DFT results

At the r2SCAN+rVV10 level, Al-substituted polar orthorhombic ZrO$_{2}$ with Al on 6.25% of cation sites and 1.56% of the O sites vacant to compensate it ((001)-oriented film, ε = -2% (biaxial), one Zr$_{30}$Al$_{2}$O$_{63}$ special quasirandom structure, monodomain, x1 along the long cell axis, x3 along P referenced to fluorite) (remark: not checked against measurements) shows an elastic constant C11 of 394 GPa, an elastic constant C22 of 399 GPa, an elastic constant C33 of 422 GPa, an elastic constant C23 of 150 GPa, an elastic constant C13 of 122 GPa and an elastic constant C12 of 179 GPa.

At the LAK on r2SCAN geometries level, 1.56 at.% Tl-substituted Si (Fd-3m, impurity density 7.7×10²⁰ cm⁻³) (neutral dopants on a regular lattice, r2SCAN cell of the dopant-free crystal, SOC off) (remark: not checked against measurements) shows a dopant scattering potential for holes (rms matrix element times cell volume, between states 0.58 Å⁻¹ apart and 0.29 eV from the band edge) of 160 eV Å³.

According to HSE06 ΔSCF on r2SCAN geometries, the nearest metal to an H on metal at an O vacancy holding one H (charge +1) in amorphous oxide with a metal composition of In:Ga:Zn = 3:1:1 (remark: not checked against measurements; a learned potential made the glass; without the cell's charged background, about 0.2 eV higher per unit of positive charge; some sites include a lasting rearrangement of the glass) has a core-level In 3d binding-energy shift (relative to its element's mean in the defect-free film, mean over 5 sites where that is In) of 0.11 eV, a core-level In 3d binding-energy shift (relative to its element's mean in the defect-free film, lowest of 5 sites where that is In) of -0.17 eV and a core-level In 3d binding-energy shift (relative to its element's mean in the defect-free film, highest of 5 sites where that is In) of 0.30 eV.

At the optB88-vdW//rev-vdW-DF2 level, BH2 adsorbed on Mo(110) precovered with 10.7 F per nm² (1.12 nm² cell) (remark: the same calculation in rev-vdW-DF2 missed its lab check on clean surfaces; the layer rearranges into a higher form than its reference, and a lower one may exist; the layer has a lower arrangement that the search missed) shows a formation energy (against BH3(g) and H2(g)) of -2.08 eV and a change in adsorption energy from the clean surface (positive if weaker) of 0.22 eV.

According to DFT-r2SCAN, a chromium substitutional (Cr$_\text{Si}$) in diamond cubic silicon (net spin moment: 2 μB for charge 0, 3 μB for charge -1) (remark: may be a broken-symmetry spin state; one charge would lose its carrier to a band; this method missed its lab check) has a transition level above valence band (0/-1) of 0.78 eV and a transition level below conduction band (0/-1) of 0.00 eV.

According to RPBE//rev-vdW-DF2, RuCl4(a) + BH2(a) → RuCl3(a) + BH2Cl(a) on a Ru(0001) surface (remark: further bonds break past the saddle) has an activation barrier from the separately adsorbed reactants of 0.61 eV.

At the B2GP-PLYP-D3(BJ)//ωB97X-D3(BJ) level, the gas-phase dissociative electron attachment e⁻ + Ti(C5Me5)(OMe) → Ti(OMe) + C5Me5⁻ (remark: not checked against measurements; a ground state's spin is unsure) shows a thermochemical threshold energy at 0 K of 3.26 eV.

At the DFT-r2SCAN level, the fluorine-germanium pair (F$_\text{i}$–Ge$_\text{Zr}$) in monoclinic zirconium dioxide (P2$_{1}$/c, No. 14) (lowest-energy structure taken separately for each charge) (remark: not checked against measurements) shows a transition level above valence band (-1/-3) of 3.18 eV, a pressure coefficient of the transition level's height above the valence band (-1/-3) of 64 meV/GPa and a pressure coefficient of the transition level's depth below the conduction band (-1/-3) of -63 meV/GPa.

At the r2SCAN ΔSCF on HSE06 geometries level, a Si atom (bonded to 1 O at 1.64 Å, 1 F at 1.66 Å and 2 Si at 2.33 Å; bonded to the added F; 1.3 Å into the Si from the interface) at a regular Si-Si bond with added F (charge +1; 1.2 Å into the Si from the interface) in a stack of nitrided SiO2 on Si(001) (remark: atoms' shifts narrowly missed their lab check; one small model of the interface; the frozen core made Si's shifts 12% too large in test molecules) shows a core-level Si 2p binding-energy shift (relative to the same atom without the defect) of 1.61 eV.

According to LAK on r2SCAN geometries, P63mc ZnO containing 2.6×10²¹ cm⁻³ of Sn_Zn substitutional defects (6.25% of Zn sites) (neutral dopants on a regular lattice, r2SCAN cell of the dopant-free crystal, SOC off) (remark: not checked against measurements; the conduction band edge is ill-defined) has a shift on doping of the lowest level into which the conduction band edge splits of -0.983 eV, a spectral weight of the lowest level into which the conduction band edge splits of 65 %, a shift on doping of the second-lowest level into which the conduction band edge splits of 1.332 eV and a spectral weight of the second-lowest level into which the conduction band edge splits of 30 %.

According to optB88-vdW//r2SCAN+rVV10, the reaction AlMe3 → AlMe2* + Me* (AlMe3 = trimethylaluminium) on amorphous Al$_{2}$O$_{3}$ with 7.2×10¹⁴ OH/cm² (simulation cell cross-section 1.11 nm²) (remark: r2SCAN+rVV10 missed its lab check on barriers; one patch of a glass that a learned potential made; other bonds change too; the slab has a lower form) has a transition-state energy (relative to the separated reactants) of -1.18 eV.

According to transition-state theory on optB88-vdW//r2SCAN+rVV10 (no better than guessing on published processes), the initial uptake of tetrakis(dimethylamido)hafnium after the inhibitor acetylacetone (enol) (100 Pa; a layer with a one-molecule gap in each cell wherever it stays) on pristine W(110) compared with an amorphous Si$_{3}$N$_{4}$ surface carrying 4.3 NH$_{2}$ and 4.3 NH groups per nm² (precursor gas at 10 Pa) (remark: r2SCAN+rVV10 missed its lab check on sticking probabilities; first steps on ideal surfaces, not a film's selectivity; one patch of a glass that a learned potential made; the slab has a lower form; this approach missed its lab check on selectivity; uptake on W(110) is rough) has a log10 of the uptake rate on W(110) over that on Si3N4 (150 °C) of 19.1, a log10 of the uptake rate on W(110) over that on Si3N4 (250 °C) of 15.4 and a log10 of the uptake rate on W(110) over that on Si3N4 (350 °C) of 13.0.

At the ωB97M-V/C-PCM//B3LYP-D4 level, the solution-phase reaction SiHF$_{2}$(GeH$_{3}$) + H$_{2}$O$_{2}$ → H$_{2}$O + SiF$_{2}$(OH)(GeH$_{3}$) (solvent: water) (1 M undissociated species in pure water, implicit solvent only) (remark: checked against only a few measurements) shows a Gibbs energy of reaction at 25 °C of -450.2 kJ/mol.

According to r2SCAN+rVV10, tetragonal (P42/nmc) HfO2 with Lu on 6.25% of the cation sites and Nb on 6.25% of the cation sites (stress-free, one quasi-random Hf28Lu2Nb2O64 cell) has an effective coordination number of O of 3.2 and a mean bond length of O of 2.126 Å.

At the r2SCAN ΔSCF on HSE06 geometries level, a Si atom (bonded to 1 H at 1.55 Å and 3 O at 1.60 to 1.63 Å; bonded to the added H; 0.8 Å into the amorphous SiO2 from the interface) at an O vacancy with added 2 H (charge +2; 0.1 Å into the monoclinic HfO2 from the interface) in a stack of interface model of monoclinic HfO$_{2}$(001) on a-SiO$_{2}$ (remark: atoms' shifts narrowly missed their lab check; one small model of the interface; the frozen core made Si's shifts 12% too large in test molecules) shows a core-level Si 2p binding-energy shift (relative to the same atom without the defect) of 0.74 eV.

At the DFT-r2SCAN level, ZrO$_{2}$ (polar orthorhombic, No. 29) doped with Sc on 3.12% of cation sites and Cl on 1.56% of anion sites (stress-free, Zr$_{31}$ScO$_{63}$Cl SQS supercell, one configuration) (remark: not checked against measurements) shows a Hill bulk modulus of 194 GPa and a Hill shear modulus of 103 GPa.

According to r2SCAN+rVV10, polar orthorhombic (Pca21) ZrO$_{2}$ with Y on 6.25% of the cation sites and Nb on 6.25% of the cation sites (stress-free, Zr$_{28}$Y$_{2}$Nb$_{2}$O$_{64}$ SQS supercell, one configuration) has a volume per cation site of 34.04 Å³ and a mean polar displacement of the anions from their fluorite sites of 0.286 Å.

At the r2SCAN+rVV10 level, atomic H adsorbed on α-cristobalite SiO2(101) with 4.9 Cl per nm² (coverage of 0.61 × 10¹⁴ cm⁻²) shows a net Bader charge on the adsorbate of 0.01 e, a vacuum level shift on adsorption of 0.01 eV and a magnitude of the adsorbate's Hirshfeld spin moment of 0.91 μB.

According to DFT-r2SCAN, an In atom (neighbours O at 2.08, 2.12, 2.19, 2.29 and 2.40 Å; nearest metal Zn at 3.35 Å; 4.86 Å from the defect) at an O vacancy (charge +1; the missing O was bonded to 1 Ga and 3 Zn; nearest metals Ga at 1.8 Å, Zn at 1.9 Å, Zn at 2.4 Å, Zn at 2.4 Å and Zn at 3.3 Å) in amorphous oxide with a metal composition of In:Ga:Zn = 2:1:3 (remark: a learned potential made the glass; it may ionize in a larger cell; this form is never the stable one in HSE06) has a net s spin on the atom (in its PAW sphere) of 0.003 electrons, a net p spin on the atom (in its PAW sphere) of 0.002 electrons and a net d spin on the atom (in its PAW sphere) of 0.001 electrons.

According to PBEsol on r2SCAN+rVV10 geometries, a T-phase (P4mm) PbTiO$_{3}$ (001) layer between two grounded Pd (001) contacts (16 cation planes thick, ending in TiO2 below and PbO above, fcc Pd strained to fit the film, abrupt single-domain model) (remark: not checked against measurements) has an energy difference between the polarities (polarized up minus down) of -0.78 J/m².

At the ωB97X-D3(BJ) level, the gas-phase reaction MoOF4 + cyclo[OSiH2OSiH2] → MoO(OSiH2OSiH2F)F3 (second reactant: a molecular model of a siloxane ring of two Si; surface modeled: silica) shows an activation entropy at 298 K and 1 bar (from separated reactants, singlet path) of -165.0 J/(mol K) and a zero-point contribution to the activation enthalpy (from separated reactants, singlet path) of 4.4 kJ/mol.

According to DFT-HSE06, a hydrogen-on-oxygen substitution (H$_\text{O}$) in ferroelectric orthorhombic hafnia (Wyckoff site 4a, neighbours Hf: 4, O: 3, mean distance 2.33 Å, each chemical potential equal to the energy per atom of the pure element) (remark: not checked against measurements) has a formation energy with Fermi level in mid gap of 4.16 eV, a most stable charge with Fermi level in mid gap of 1 e, a formation energy with Fermi level at valence band top (charge +1) of 1.12 eV and a formation energy with Fermi level at valence band top (charge -1) of 11.04 eV.

At the DFT-r2SCAN level, an O atom (bonded to 2 In and 1 Ga; 2.77 Å from the defect) at an O vacancy holding two H (charge +2; as one H on metal and a hydroxyl; the missing O was bonded to 2 In, 1 Ga and 1 Zn; nearest metals Ga at 1.7 Å, In at 2.2 Å, Zn at 2.6 Å, In at 2.7 Å and Ga at 3.7 Å) in amorphous In-Ga-Zn oxide (In:Ga:Zn = 1:3:2) (remark: such values missed their lab check; a learned potential made the glass) shows a quadrupole coupling C_Q of ¹⁷O of 3.41 MHz and a field-gradient asymmetry η of 0.79.

At the PBEsol on r2SCAN+rVV10 geometries level, perovskite SrTiO$_{3}$ with 1 Zn and 2 Nb both substituting for Ti per 4 formula units (most favorable arrangement found, cell and ions relaxed, space group P1, referred to pseudo-cubic axes a ≤ b ≤ c) (remark: not checked against measurements) shows a mean Born effective charge of Sr along a of 2.55 e, a mean Born effective charge of Sr along b of 2.58 e, a mean Born effective charge of Sr along c of 2.59 e, a mean Born effective charge of Nb along a of 6.94 e, a mean Born effective charge of Nb along b of 6.90 e and a mean Born effective charge of Nb along c of 6.88 e.

According to r2SCAN+rVV10//rev-vdW-DF2, the reaction of gaseous TaBr$_{5}$ with 9/2 SiH$_{3}$CH$_{3}$(g) to give solid TaSi$_{2}$, 5/2 SiBr$_{2}$(g), 27/4 H$_{2}$(g) and 9/2 CH$_{3}$(g) (remark: this method missed its lab check, putting depositions too far uphill) has an electronic reaction energy of 11.87 eV, a reaction free energy with each gas at 1 bar (200 °C) of 5.89 eV, a reaction free energy with each gas at 1 bar (300 °C) of 4.82 eV and a reaction free energy with each gas at 1 bar (400 °C) of 3.73 eV.

At the DFT-HSE06 level, nitrogen incorporated in place of oxygen in the amorphous In$_{2}$O$_{3}$ network (at an O site with original In–O bond lengths of 2.12, 2.15, 2.17 and 2.47 Å) (remark: a learned potential made the glass; not checked against measurements, and a related check on crystals missed; a single hole may be bound too weakly; one site in one model; includes a lasting rearrangement of the glass) shows an effective correlation energy U of -0.59 eV.

At the scalar-relativistic ωB97M-V level, the manganese–rhodium neutral-atom pair in isolation (lowest-energy state found, with respect to the isolated atoms) (remark: not checked against measurements) shows an interaction energy (1.2 Å apart) of 38.24 eV, an interaction energy (1.3 Å apart) of 22.63 eV, an interaction energy (1.4 Å apart) of 13.56 eV, an interaction energy (1.5 Å apart) of 7.934 eV, an interaction energy (1.6 Å apart) of 4.114 eV and an interaction energy (1.8 Å apart) of 0.474 eV.

According to rev-vdW-DF2, ring-opening reaction of cyclo[C(C)CCHCHCH]* to adsorbed CCHCHCHCC over Rh(211) has a C-C distance in the transition state (breaking bond) of 2.00 Å, a magnitude of the transition state's imaginary frequency (rigid slab) of 438 cm-1, a net Bader charge on the adsorbate in the transition state of -0.76 e and a zero-point correction to the forward barrier of -0.07 eV.

At the DD-PBE0 on HSE06 geometries level, a gallium-on-nitrogen antisite defect (Ga$_\text{N}$) in wurtzite gallium(III) nitride (charge 0, spin 1, about C3v symmetry, nucleus: Ga with 4 N at 1.95 to 1.96 Å, 3.73 Å from the atom with the most spin, mean of 3 alike) shows a quadrupole coupling eQVzz/h of ⁶⁹Ga of 3.60 MHz and a net spin on the atom (in its Voronoi cell) of 0.000 electrons.

At the a collision-limit estimate on PBE0-D3(BJ) level, the gas-phase reaction SOCl2 → SCl2 + O (remark: not checked against measurements) shows a log10 of an upper bound on the high-pressure rate constant in s⁻¹ (200 °C) of -30.2, a log10 of an upper bound on the high-pressure rate constant in s⁻¹ (300 °C) of -22.0 and a log10 of an upper bound on the high-pressure rate constant in s⁻¹ (400 °C) of -16.2.

According to r2SCAN with half a core hole, an O atom (neighbours Zn at 1.94 Å (which has 4 O), In at 2.14 Å (6 O), In at 2.22 Å (5 O), Ga at 2.24 Å (5 O)) in amorphous In-Ga-Zn oxide (In:Ga:Zn = 2:2:1) (defect-free, quenched sample 1, 1 eV broadening, energy scale calibrated to ZnO's measured peak) (remark: not checked against measurements; a learned potential made the glass) has a peak cross-section of the O K-edge absorption (1st of 4 peaks) of 0.90 Mb, a peak cross-section of the O K-edge absorption (2nd of 4 peaks) of 0.99 Mb, a peak cross-section of the O K-edge absorption (3rd of 4 peaks) of 1.09 Mb and a peak cross-section of the O K-edge absorption (4th of 4 peaks) of 0.40 Mb.

At the DFT-r2SCAN level, a Σ = 17 [001] symmetrical tilt boundary on the (530) plane of b.c.c. W shows a radius of the largest interstitial hole, to the nearest nucleus of 2.07 Å.